Compound	Space group	Case	Functional	Remark	⁶⁹Ga quadrupole coupling constant [MHz]	Voronoi atomic spin population ρ [electrons]
monoclinic Ga2O3	-	C–Be defect pair (C_{O}–Be_{Ga}), charge 0, spin 1/2, on the Ga site with 4 O at a mean 1.84 Å and the O site with 3 Ga at a mean 1.87 Å, about C1 symmetry, nucleus: Ga with 3 O at 1.83 to 1.89 Å and 1 C at 1.96 Å, 1.96 Å from the atom with the most spin	DD-PBE0 on HSE06 geometries	this charge is never the stable one	-40.8	0.017
wurtzite GaN	P63mc	F on N's site next to Li on Ga's site, charge +1, spin 1/2, about Cs symmetry, nucleus: Ga with 4 N at 1.92 to 1.96 Å, 1.95 Å from the atom with the most spin, mean of 2 alike	r²SCAN on HSE06 geometries	-	14.6	-0.007